Computed values

| formula | case | method | remark | result |
|---|---|---|---|---|
| gaseous W(NO) | name: nitrosyltungsten | ωB97M-V//ωB97X-D3(BJ) | not checked against measurements; a ground state's spin is unsure; spin-contaminated | vertical ionization energy 7.96 eV; adiabatic ionisation energy 7.88 eV; VEA 1.72 eV; adiabatic electron affinity (EA_a) 1.79 eV; vertical detachment energy of the anion 1.83 eV |
| OH-terminated m-ZrO2(-111) (4.5 bridging OH nm⁻²) | Mo atom (bonded to 6 C) of intact adsorbed Mo(CO)6, at a coverage of 0.75/nm² | r2SCAN+rVV10 | - | length of the shortest molybdenum–carbon bond 2.02 Å; length of the longest molybdenum–carbon bond 2.07 Å; height along the surface normal, measured from the adsorbate-free slab's topmost heavy atom 3.4 Å |
| Al(N(CH3)2)F2 on the Al/Ir-terminated IrAl(110) surface | - | optB88-vdW//rev-vdW-DF2 | the same calculation in rev-vdW-DF2 missed its lab check | adsorption energy (negative values indicate binding) -2.73 eV; E_form (ref. Al(s), CH4(g), NH3(g), HF(g), H2(g)) -4.06 eV |
| isolated neutral He–Se atom pair | lowest of the calculated electronic states | scalar-relativistic r2SCAN | - | highest occupied one-electron energy level at an internuclear separation of 0.07 Å -9.30 eV; highest occupied one-electron energy level at an internuclear separation of 0.1 Å -9.23 eV; highest occupied one-electron energy level at an internuclear separation of 0.125 Å -9.13 eV; highest occupied one-electron energy level at an internuclear separation of 0.15 Å -9.01 eV; highest occupied one-electron energy level at an internuclear separation of 0.2 Å -8.85 eV; highest occupied one-electron energy level at an internuclear separation of 0.25 Å -8.79 eV |